DFT results

crystal & symmetry & system & theory & remark & result \\
\hline
the aqueous cleavage of the Ga-Sb bond of GaCl2(H2O)-SbH2 (a cluster model of GaSb) by HF & - & 3 further explicit waters, etchant at 1 mol/L, a path on which the metal first binds the new group & r2SCAN-D4/SMD//B3LYP-D4 & this method missed its lab check; includes the metal's uptake of water; the metal may hold too few waters & ΔG of the second intermediate vs. separated reactants (bond intact, new ligand other than H2O on the metal, 25 °C) 30.0 kJ mol⁻¹ \\
monolayer AgLaP₂S₆ in the CuInP₂S₆ structure & - & uniform polarization reversal at fixed lattice & r²SCAN & not checked against measurements & switching barrier 105.02 meV per 10-atom cell \\
a regular Si-O bond near the interface of SiO2 on Si0.75Ge0.25(001) strained to Si & - & 0.8 Å into the amorphous SiO2 from interface 1, total charge 0, reaction: among the atoms of Si-O + HCl, a step that breaks Cl-H and forms Si-Cl and O-H & r2SCAN+rVV10 & one path at one site in one model; a more direct path may be much lower; not checked against measurements & E$_a$ (forward) 1.30 eV; barrier height for the reverse reaction 0.08 eV \\
Al & Fm-3m & Ta-O pair (Ta on Al's site and interstitial O), 108-site supercell & PBEsol on rescaled r2SCAN geometries & not checked against measurements; the interaction reaches far, so further shells and periodic images may matter; only an order of magnitude, with no vibrational entropy & log₁₀ K$_{pair}$ at 100 °C (dilute-limit equilibrium ratio of pair concentration to the product of isolated-solute concentrations, all per host atom) 2.3; log₁₀ K$_{pair}$ at 400 °C (dilute-limit equilibrium ratio of pair concentration to the product of isolated-solute concentrations, all per host atom) 1.7 \\
β-Si3N4 & P63/m & Hf on Si's site next to Mg on Si's site, net spin 1 μB at charge +1 and 0 μB at charge 0, in a metastable form at charge 0 & HSE & - & ε(1+/0) − E$_v$ 0.21 eV; E$_c$ − ε(1+/0) 5.56 eV \\
initially bare Mo(211), after adsorbing 16.5 S per nm² & - & removal of one surface atom as Mo(g), 0.97 nm² cell & RPBE//r2SCAN+rVV10 & not checked against measurements; a rebuilt layer, which a real surface needn't reach; an upper bound; r2SCAN+rVV10's magnetism here may be an artefact & energy cost of removal at the easiest site found, with any ligands abstracted from the surface 5.31 eV \\
amorphous In-Ga-Zn oxide (In:Ga:Zn = 3:2:1) & - & Ga atom (neighbours O at 1.82, 1.93, 2.00 and 2.15 Å; H at 1.62 Å; nearest metal In at 2.92 Å; 1.62 Å from the defect) at an O vacancy holding one H (charge +1; as H on metal; the missing O was bonded to 2 In, 1 Ga and 1 Zn; nearest metals Ga at 1.8 Å, Zn at 2.1 Å, In at 2.2 Å, In at 2.5 Å and In at 3.4 Å) & LAK on r2SCAN geometries & such values missed their lab check; a learned potential made the glass & ⁷¹Ga C_Q -29.7 MHz; quadrupolar asymmetry 0.16 \\
a shorted capacitor of wurtzite Ga0.67Sc0.33N (0001) between Al-ended IrAl(001) electrodes & - & 8 cation planes thick, ordered alloy with zigzag chains of the rarer cation, CsCl-type IrAl strained to fit the film, abrupt single-domain model & LDA on r2SCAN+rVV10 geometries & the same calculation in r2SCAN+rVV10 missed its lab check; includes any change in the interface's bonding & Δφ$_{Bn}$ on switching P from pointing toward the electrode to pointing away from it -1.14 eV \\
cubic dysprosia & - & magnesium substituting for dysprosium (MgDy), 8a site, CN = 6 (O), d$_{avg}$ = 2.28 Å & HSE & - & magnesium displacement from the lattice site in the +3 charge state 0.49 Å \\
Zr adatom on free-standing 1H-MoSe$_2$ monolayer with a MoSe_6 vacancy, one Mo removed with all six nearest Se & - & at its landing site & r2SCAN+rVV10 & this method missed its lab check & distance from the sheet's mid-plane 0.01 Å \\
clean (0001) surface of ruthenium & - & band of the symmetric Ru-C stretch of CH3 bonded to three Ru (one mode per cell) at the reacting site before the step Me* → CH2* + H* (earlier: Me is adsorbed alone), 1.0 nm² supercell & r2SCAN+rVV10 & such values missed their lab check in r2SCAN+rVV10 & band position (harmonic approximation) 390 1/cm; harmonic wavenumber after deuteration (H → D) 364 1/cm \\
a-InGaO (In:Ga = 1:2) & - & O atom (bonded to 1 In and 2 Ga; 3.18 Å from the defect) at an O vacancy (charge 0; the missing O was bonded to 2 In and 1 Ga; nearest metals Ga at 1.4 Å, In at 2.1 Å, In at 2.5 Å, Ga at 2.9 Å and Ga at 3.3 Å) & HSE06 on r2SCAN geometries & such values missed their lab check; a learned potential made the glass; the sign means little, as η is near 1 & ¹⁷O quadrupole coupling constant (C_Q) 4.81 MHz \\
hydroxylated (0001) surface of hexagonal La$_2$O$_3$ with 10.0 OH groups per square nanometer & - & band of the O-H stretch of weakly hydrogen-bonded OH bonded to three La (the lower in wavenumber of 2 such; one mode per cell) at the reacting site after the step O-HfCl3* + H2O → O-HfCl2(OH)* + HCl (earlier: HfCl4 binds at O-H and loses Cl as HCl), 1.2 nm² supercell & r2SCAN+rVV10 & not checked against measurements; one of several forms of this termination; the product may have lower forms & infrared intensity I$_⊥$ (per cell, field perpendicular to the surface plane) 41 km/mol \\
an antiparallel bilayer of CdI2-type ZnBr2 on ZrS2 in AbC CbA stacking & - & sites lettered from the bottom, anions in capitals, strained to a common lattice & optB86b-vdW & not checked against measurements; sensitive to the choice of valence shells & relative energy ΔE (reference: AbC AcB stacking) 63.49 meV per unit cell; vertical separation between the closest atomic planes of neighboring layers 3.631 Å \\
vitreous LaAlO$_3$ & - & reaction La-O + CH3OH → La-OCH3 + H-O of one molecule with one La-O bond, for one 2.64 Å La–O linkage taken as typical, its attacked La having 7 bonds to O and its outgoing O having 2 to Al and 1 to La, at 92° and 113° to the linkage & transition-state theory on r2SCAN+rVV10 & not checked against measurements; a learned potential made the glass; other bonds change too; the search is unsure in glasses with a metal; rough, as the saddle's unstable mode wasn't resolved; the attacked bond doesn't fully break; no tunnelling or back reaction & log10 of the first-order rate constant in s⁻¹ at 400 °C for a molecule adjacent to the bond 9.4; log10 of the reaction rate per bond in s⁻¹ at 400 °C, in equilibrium with the gas at 1 bar -14.5; log10 of the first-order rate constant in s⁻¹ at 900 °C for a molecule adjacent to the bond 10.8; log10 of the reaction rate per bond in s⁻¹ at 900 °C, in equilibrium with the gas at 1 bar -7.2 \\
HF$_2$⁻ attack on a SiF$_3$-OSiH$_3$ cluster representing SiO$_2$ with Si–O bond rupture in aqueous medium & - & 2 added explicit waters, c(etchant) = 1 mol/L, along the associative path & ωB97M-V/SMD//B3LYP-D4 & this method missed its lab check & relative Gibbs energy of the pre-reactive complex (25 °C, separated reactants as zero) 22.4 kJ mol⁻¹; Gibbs energy change from the separated reactants to the first intermediate (adduct) at 25 °C -20.0 kJ mol⁻¹; ΔG$_{TS2}$ (Si-F bond forming + H transfer, T = 25 °C, relative to the free reactants) -7.6 kJ mol⁻¹; relative Gibbs energy of the adduct INT2 (25 °C, separated reactants as zero) -15.0 kJ mol⁻¹; ΔG‡ of TS3 (step with 2 H transfers) with respect to the separated reactants at 25 °C -11.8 kJ mol⁻¹; Gibbs energy of the third reaction intermediate (adduct) minus the summed Gibbs energies of the individual reactants at 25 °C -45.6 kJ mol⁻¹ \\
amorphous indium gallium zinc oxide with an atomic ratio of In:Ga:Zn = 5:1:3 & - & Ga atom (bonded to 4 O; to 5 O without the defect; 3.77 Å from the defect) at two interstitial H from a split H2 (charge 0; as one H on metal and a hydroxyl; the metals nearest to either H are Zn at 1.7 Å, Zn at 2.0 Å, In at 2.5 Å, In at 2.6 Å and In at 2.6 Å) & r²SCAN & not checked against measurements; a learned potential made the glass; with the core hole its sign may differ & Ga 1s BE shift (initial state only) vs. mean Ga BE of the defect-free film 0.00 eV; initial-state Ga 1s core-level binding energy shift relative to the same atom in the defect-free structure 0.09 eV \\
vacancy on the Si site near the interface of the HfO$_2$/SiO$_2$ layers on Si(001) & - & 4.4 Å into the silicon beneath its SiO$_2$-covered top (001) surface (interface 1), position bonded to 4 Si & HISS & one site in one model; a nearby site is lower; a lower state of another sort isn't counted; the defect moves or rebonds away from this site; a broken-symmetry spin state; the same calculation in HSE06 missed its lab check & effective correlation energy U for defect charge q = -1 0.44 eV \\
RuAl & Pm-3m & free-standing 4.01 nm thick (110) film, 19 atomic layers & PBEsol on rescaled r2SCAN geometries & this method missed its lab check on elements' work functions & electron work function 4.83 eV \\
a shorted capacitor of wurtzite Al0.67Sc0.33N (0001) between Pt(111) electrodes & - & 8 cation planes thick, ordered alloy with zigzag chains of the rarer cation, fcc Pt strained to fit the film, abrupt single-domain model, polarized from bottom to top, with one added N atom in the layer of cation plane 4 from the bottom, one per 55 Å², neutral cell & r2SCAN+rVV10 & not checked against measurements & distance from the added N to the nearest Sc after relaxation 2.14 Å; distance from the added N to the nearest N (after relaxation) 1.43 Å; distance from the added N to the nearest Al after relaxation 1.85 Å \\
clean (110) surface of tungsten & - & N atom (bonded to 3 F, and to W of the surface) of intact adsorbed NF3, adsorbed at a surface density of 0.88 × 10¹⁴ per cm² & r2SCAN on r2SCAN+rVV10 geometries & at best metastable, as a reacted form is lower & ground-state q$_{Bader}$(N) 0.70 e; net Bader charge of the core-ionized nitrogen atom, core-hole charge included 0.25 e; extra electrons in the adsorbate's Bader volumes with the core hole relative to the ground state (overestimate of charge transfer) 1.06 \\
cubic Y2O3 & Ia-3 & Ge on Y's site, on the Y site with 6 O neighbours at a mean 2.28 Å, net spin 0 μB at charge -1 and 1 μB at charge -2, in a metastable form at charge -1 & HSE & such values missed their lab check & structural relaxation energy of the q = -1 state from the atomic positions of the q = -2 state 1.52 eV \\
N on O's site with added H near the interface of amorphous Al2O3 on amorphous InGa3Zn2O8 & - & 0.2 Å into the amorphous InGa3Zn2O8 from interface 1 & r²SCAN & one site in one model; a metastable level in HSE06; the glass itself may hold the carrier; the passivant doesn't stay bonded at the defect; a nearby site is lower; a lower state of another sort isn't counted; includes a wider rearrangement of the stack; its depth differs with its charge; the same calculation in HSE06 missed its lab check & thermodynamic transition level ε(+3/+2) relative to the valence band maximum of amorphous InGa$_3$Zn$_2$O$_8$ 1.35 eV \\
Si(100)-(2×1), with one OH and one H on each dimer, and every OH on the same side of the row & - & intact adsorbed CF3COOH, coverage 0.85 per nm² & r2SCAN on r2SCAN+rVV10 geometries & the surface is metastable, as it has a lower form; at best metastable, as a reacted form is lower & ΔE$_{vac}$ relative to the adsorbate-free surface 0.34 eV \\
N-decorated Σ19 (331)[1$\bar{1}$0] symmetric tilt GB in face-centred cubic Cu & - & interstitially segregated, 0.9 solute atoms per square nanometre & r²SCAN & - & shortest N-Cu contact 2.03 Å; Bader charge on the nitrogen solute -1.18 e; normal expansion relative to the clean grain boundary 0.04 Å \\
Sn at the Σ5 (001) twist grain boundary in fcc Ir & - & one solute atom per 0.74 nm² & r²SCAN & not checked against measurements & energy change on moving the solute from a substitutional site in bulk Ir to the free-surface site where cleavage leaves it -2.47 eV \\
amorphous In-Zn oxide (In:Zn = 2:1) & - & O atom (of a hydroxyl; neighbours In at 2.13 Å (which has 6 O), In at 2.16 Å (6 O); H at 0.992 Å; 0.99 Å from the defect) at interstitial H (charge +1; as a hydroxyl; nearest metals In at 2.6 Å, In at 2.7 Å, In at 3.0 Å, In at 3.1 Å and In at 3.1 Å) & LAK with a full core hole on r2SCAN geometries & such values missed their lab check; a learned potential made the glass; includes a lasting rearrangement of the glass & O K-edge XAS onset shift vs. the same atom in the defect-free structure 1.85 eV; centre-of-gravity shift of the O K-edge absorption spectrum with respect to the same atom in the defect-free cell 1.21 eV \\
AlN(10$\bar{1}$0) with one F on each top Al and one H on each top N & - & recoil ejection of Al from the surface, Al bonded to 4 N atoms of the slab and 2.45 Å lower than the highest atom, initial velocity along the outward normal, 0.93 nm² supercell, T = 0 K & r²SCAN & - & mean length of its Al-N bonds to the surface before the kick 1.88 Å; pre-recoil Bader charge Q$_B$ of the Al that receives the kick 2.40 e; average net atomic charge (Bader) per N atom bonded to it before the recoil is applied -2.23 e \\
amorphous indium gallium zinc oxide with an atomic ratio of In:Ga:Zn = 3:1:1 & - & Zn atom (bonded to 5 O; 3.93 Å from the defect) at an O vacancy (charge 0; the missing O was bonded to 2 In and 2 Zn; nearest metals In at 1.6 Å, In at 1.8 Å, Zn at 2.3 Å, Zn at 2.5 Å and Zn at 3.2 Å) & HSE06 on r2SCAN geometries & such values missed their lab check; a learned potential made the glass; includes a lasting rearrangement of the glass & C_Q (e²qQ/h) of ⁶⁷Zn -16.4 MHz \\
diamond(100)-(2×1) with H on both atoms of every dimer, one each & - & etch step (*C)2(*CH)CH + O(g) → (*C)2(*CH)C• + OH(g) (O• taking H), surface unit cell of 1.01 nm² & r2SCAN+rVV10 & this method missed its lab check on barriers; a spin crossing wasn't calculated; no saddle was found; other bonds change too; semilocal DFT tends to lower or remove radicals' barriers & overall energy barrier, desorption included (largest energy rise from any state to any later state) 1.11 eV \\
prereaction complex for gas-phase formation of Ga(CH$_3$O)$_3$ and C$_2$H$_6$ from Ga(C$_2$H$_5$)(CH$_3$O)$_2$ and CH$_3$OH by protonolysis & - & total electron spin 0 & PW6B95-D3(BJ)//ωB97X-D3(BJ) & not checked against measurements & H(298 K) − ΣH(free reactants, 298 K) -62.3 kJ mol⁻¹ \\
the gas-phase abstraction TaH3Cp2 + CH3 → TaH2Cp2 + CH4 & - & - & transition-state theory with Eckart tunneling on PW6B95-D3(BJ)//ωB97X-D3(BJ) & not checked against measurements; strong spin-orbit coupling is left out & log₁₀ of the rate coefficient in cm³ molecule⁻¹ s⁻¹ at 100 °C in the high-pressure limit -13.2; log₁₀ of the rate coefficient in cm³ molecule⁻¹ s⁻¹ at 200 °C in the high-pressure limit -13.1; log₁₀ of the rate coefficient in cm³ molecule⁻¹ s⁻¹ at 300 °C in the high-pressure limit -12.9; log₁₀ of the rate coefficient in cm³ molecule⁻¹ s⁻¹ at 400 °C in the high-pressure limit -12.8 \\